Simulation summary

Si: silicon with 1 Pd and 2 H added, and 1 Si removed, in charge state −1, structure 606cb8 by PBEsol -> E − E<sub>start</sub> -0.65 eV